IrRu (112̄0) surface in R3̄m, #166, 4.1-Å-thick slab; GGA-PBE; DOS within ~0.2 eV of E_F 1.195 states/eV per atom
AlB2-type TiB₂ (112̄0) surface, 10.6-Å-thick slab; GGA-PBE; DOS within ~0.2 eV of E_F 0.453 states/eV per atom
alpha′-FeCo; GGA-PBEsol; DOS within ~0.2 eV of E_F 0.727 states/eV per atom; near-E_F spin polarization -60.69 %; maximum site-projected spin moment 2.724 μB [observed: ordered moment = 3 μB (CuZn type, for Fe, ordered state)]
NiFeB (0 1 0) surface in Ima2, #46, 10.0-Å-thick slab; vdW-DF-cx; DOS within ~0.2 eV of E_F 0.788 states/eV per atom; near-E_F spin polarization -45.55 %; maximum site-projected spin moment 2.794 μB
NiCoSi₄ (112̄0) surface in R3̄m, #166, 3.7-Å-thick slab; GGA-PBE; DOS within ~0.2 eV of E_F 0.487 states/eV per atom
AlAg in P2/m, #10; GGA-PBE; DOS within ~0.2 eV of E_F 0.333 states/eV per atom
Al₅Co₂ (1 0 0) surface in C2/m, #12, 4.2-Å-thick slab; WC; DOS within ~0.2 eV of E_F 0.707 states/eV per atom
NiCoSi₂, (010)-oriented slab, slab thickness of about 12 Å, surface indexed in the ordered cell; GGA-PBE; DOS within ~0.2 eV of E_F 0.500 states/eV per atom
MnP-type NiSi in Pnma, (001) surface, 8.4 Å film; DFT-LDA; DOS within ~0.2 eV of E_F 0.480 states/eV per atom
Mn₂Zr Laves phase (101̄0) surface, 12.6-Å-thick slab; GGA-PBEsol; DOS within ~0.2 eV of E_F 1.289 states/eV per atom; near-E_F spin polarization 16.06 %; maximum site-projected spin moment 2.961 μB
PtTiSi₂ (1 0 0) surface in Pmn2₁, #31, 4.0-Å-thick slab; GGA-PBE; DOS within ~0.2 eV of E_F 0.633 states/eV per atom
Sn₂CuAu in Pnnm, #58; GGA-PBE; DOS within ~0.2 eV of E_F 0.338 states/eV per atom
TiTaC₂ (1 1 0) surface in P4/mmm, #123, 6.6-Å-thick slab; GGA-PBEsol; DOS within ~0.2 eV of E_F 0.281 states/eV per atom
MoVN₂ (101̄0) surface in P3̄m1, #164, 7.2-Å-thick slab; r²SCAN; DOS within ~0.2 eV of E_F 0.632 states/eV per atom
Ti₅HfN₆ (1 0 0) surface in C2/m, #12, 12.9-Å-thick slab; r²SCAN; DOS within ~0.2 eV of E_F 0.432 states/eV per atom
PdAs₂ in I4/mmm, #139, freestanding sheet, layer count 2; PBE+D3(BJ) (remark: doubtful); DOS within ~0.2 eV of E_F 0.390 states/eV per atom